Computed values

A surface Si atom (bonded to 3 Si, and to Si of the adsorbate; 0.3 Å below the adsorbate-free surface's top heavy atom) beside reacted SiH(NMe2)3 (split into C4H13N2Si (on Si) and C2H6N (on Si)) on clean (100) surface of silicon with p(2×2) ordering of buckled dimers (coverage 0.85 × 10¹⁴ cm⁻²) was studied in r²SCAN ΔSCF on r²SCAN+rVV10 geometries (remark: its lab check passed, but had no case like this; other products may be lower), where its Si 2p3/2 core-level binding energy (CLBE, from the surface's pre-adsorption vacuum level, aligned to one measured peak) equals 104.46 eV, its binding energy offset of the silicon 2p3/2 photoemission peak from the substrate's own peak equals 0.21 eV, its ΔBE_initial(Si 2p3/2) vs. substrate peak equals 0.13 eV and its relaxation contribution to the Si 2p3/2 chemical shift with respect to the substrate peak equals 0.08 eV.